Calculated properties

1. HgCs2AsBr6 [Fm-3m]: r2SCAN+rVV10 net magnetic moment 0.0 μB/atom
2. Rb2TeS4 [P2_1/c]: HSE06 net magnetic moment 0.0 μB/atom
3. Hg3GeO4 [P1]: r2SCANh net magnetic moment 0.0 μB/atom
4. SrV2P4O14 [P-1]: r2SCAN+U (remark: the magnetic order is undecided) net magnetic moment 0.2 μB/atom
5. BeMn2B2 [Cmmm]: r2SCAN net magnetic moment 0.0 μB/atom
6. Ta2Ca4O9 [P-3c1]: HSE06 net magnetic moment 0.0 μB/atom
7. Cu2ZrIn [Fm-3m]: PBEsol net magnetic moment 0.0 μB/atom
8. ordered Ge0.75Si0.25 [P-4m2]: r2SCAN net magnetic moment 0.0 μB/atom
9. SnAuTe [Pca2_1]: optB86b-vdW net magnetic moment 0.0 μB/atom
10. ScSbS3 [Pnma]: HSE06+D3 net magnetic moment 0.0 μB/atom
11. Al3YN4 [Cm]: HSE06 net magnetic moment 0.0 μB/atom
12. WCu2O5 [C2/m]: r2SCAN+U (remark: the magnetic order is undecided) net magnetic moment 0.1 μB/atom
13. tetragonal SrTiO3 [I4/mcm]: r2SCAN+U net magnetic moment 0.0 μB/atom
14. GeMo2O8 [P2/c]: r2SCAN net magnetic moment 0.0 μB/atom
15. In7Mg2 [C2/m]: r2SCAN net magnetic moment 0.0 μB/atom
16. Cu6BaP2 [P4/mmm]: r2SCAN net magnetic moment 0.0 μB/atom
17. AlCd2AgS4 [Pmn2_1]: r2SCAN net magnetic moment 0.0 μB/atom
18. SnScO [P4/nmm]: PBEsol net magnetic moment 0.0 μB/atom
19. Ga3ZnY4 [Imm2]: revTPSS net magnetic moment 0.0 μB/atom
20. antiperovskite PtMn3N: r2SCAN net magnetic moment 0.0 μB/atom
21. SnSrBr4 [C2/m]: HSE06 net magnetic moment 0.0 μB/atom
22. CuPdCa [Pnma]: r2SCAN net magnetic moment 0.0 μB/atom
23. Mg2HgTe3 [Imm2]: HSEsol net magnetic moment 0.0 μB/atom
24. Al2Co3Fe [P4/mmm]: r2SCAN net magnetic moment 0.9 μB/atom
25. Li3BiO4 [P2/c]: r2SCAN net magnetic moment 0.0 μB/atom
26. Ni3Sb2Te2 [Cm]: r2SCAN+rVV10 net magnetic moment 0.0 μB/atom
27. SnCdK2O4 [I-4]: r2SCAN net magnetic moment 0.0 μB/atom
28. PdBiSbO6 [P312]: r2SCAN net magnetic moment 0.0 μB/atom
29. lithium zinc antimonide (LiZnSb) [P6_3mc]: HSE06+D3 net magnetic moment 0.0 μB/atom
30. Ga2Mg2Te5 [C2]: HSE06 net magnetic moment 0.0 μB/atom
31. Ti4CN [Imma]: r2SCAN (remark: the magnetic order is undecided) net magnetic moment 0.1 μB/atom
32. lanthanum tungsten nitride (LaWN3) [R3m]: r2SCAN+D4 net magnetic moment 0.0 μB/atom